Simulation summary

When technetium trichloride [P-62m, hexagonal] is calculated with r²SCAN+rVV10, the density is 3.65 g cm⁻³, the energy above the convex hull of competing phases is 43 meV per atom and the cohesion energy is 3.59 eV/atom.